DFT results

With PET-MAD-S 1.6 (machine-learned potential), we obtain for yttrium hafnium antimonide (YHfSb) in P4/nmm, tetragonal a lowest optical phonon at the zone centre (negative if imaginary) of 80.98 cm⁻¹.
Calculations on C2H4O2SSe in Pc, monoclinic with PET-OMat-S+D3(BJ) (machine-learned potential) yield a lowest optical phonon at the zone centre (negative if imaginary) of 52.33 cm⁻¹.
With PET-MAD-S 1.6+D3(BJ) (machine-learned potential), we obtain for C2H4Sb4 in Cc, monoclinic (at 4.5 GPa) a lowest optical phonon at the zone centre (negative if imaginary) of 49.43 cm⁻¹.
With DFT (PBEsol), we obtain for MgRuCo2C in P4/mmm a lowest optical phonon at the zone centre (negative if imaginary) of 127.9 cm⁻¹.
With HSE06 hybrid DFT, we obtain for InTaNi2 in P4/mmm a lowest optical phonon at the zone centre (negative if imaginary) of 91.55 cm⁻¹.
Calculations on C15 CaIr2 in Fd-3m with DFT (PBEsol) yield a lowest optical phonon at the zone centre (negative if imaginary) of 66.67 cm⁻¹.
With PET-OMat-S (machine-learned potential), we obtain for Ti3Co4Ag intermetallic in P3m1, trigonal a lowest optical phonon at the zone centre (negative if imaginary) of -38.55 cm⁻¹.
With PET-OMat-S (machine-learned potential), we obtain for indium gallium phosphide (In3GaP4) in Amm2, orthorhombic (+0.75% biaxial strain in the (001) plane) a lowest optical phonon at the zone centre (negative if imaginary) of 51.62 cm⁻¹.
With PET-OMAD-S (machine-learned potential), we obtain for Ti3TaSn2 in P-3m1 a lowest optical phonon at the zone centre (negative if imaginary) of 89.12 cm⁻¹.
Calculations on Rh2ZnPtBi8 in I4/mmm with HSE06 hybrid DFT yield a lowest optical phonon at the zone centre (negative if imaginary) of 49.28 cm⁻¹.
Calculations on Pd5Ga intermetallic in Pmmn, orthorhombic with DFT (PBEsol) yield a lowest optical phonon at the zone centre (negative if imaginary) of 26.78 cm⁻¹.
With MACE-MPA-0 (machine-learned potential), we obtain for indium aluminum antimonide (InAl2Sb3) in Imm2, orthorhombic (+1.5% shear strain between [010] and [100]) a lowest optical phonon at the zone centre (negative if imaginary) of 51.98 cm⁻¹.
With MACE-MPA-0 (machine-learned potential), we obtain for Sn3Ge2Si in P3m1, trigonal a lowest optical phonon at the zone centre (negative if imaginary) of 20.84 cm⁻¹.
With HSE06 hybrid DFT, we obtain for Hf2Ti2IrCu intermetallic in P4/mmm, tetragonal a lowest optical phonon at the zone centre (negative if imaginary) of 75.90 cm⁻¹.
Calculations on C40 CrSi2 in P6222, hexagonal (+1% uniaxial strain along [0001]) with SevenNet-l3i5 (machine-learned potential) yield a lowest optical phonon at the zone centre (negative if imaginary) of 124.1 cm⁻¹.
With PET-MAD-S 1.6 (machine-learned potential), we obtain for Mg2PSb3 in Cmc21, orthorhombic a lowest optical phonon at the zone centre (negative if imaginary) of 25.65 cm⁻¹.
Calculations on Mn2FeZnC in P4/mmm with DFT (PBEsol) yield a lowest optical phonon at the zone centre (negative if imaginary) of 164.8 cm⁻¹.
With DFT (PBEsol), we obtain for barium cobalt nickel oxide (BaCoNi3O8) in R-3m, rhombohedral a lowest optical phonon at the zone centre (negative if imaginary) of 63.56 cm⁻¹.
Calculations on XeC2O4F2 in C2/m (at 1.5 GPa) with r2SCAN+D3(BJ) yield a lowest optical phonon at the zone centre (negative if imaginary) of 65.27 cm⁻¹.
With PET-OMat-S (machine-learned potential), we obtain for MoIn2SbO8 in Cmmm a lowest optical phonon at the zone centre (negative if imaginary) of 47.51 cm⁻¹.
Calculations on MgScNO in Pbcm with SevenNet-0 (machine-learned potential) yield a lowest optical phonon at the zone centre (negative if imaginary) of 109.4 cm⁻¹.
Calculations on ytterbium boride (YbB12) in Fm-3m, cubic (on the lattice of PuB12) with r2SCAN meta-GGA yield a lowest optical phonon at the zone centre (negative if imaginary) of 53.52 cm⁻¹.
Calculations on Li2Ga2S3Te in C2 with DFT (PBEsol) yield a lowest optical phonon at the zone centre (negative if imaginary) of 77.16 cm⁻¹.
With MACE-MPA-0 (machine-learned potential), we obtain for RhCo2Ni intermetallic in Pmm2, orthorhombic a lowest optical phonon at the zone centre (negative if imaginary) of 113.9 cm⁻¹.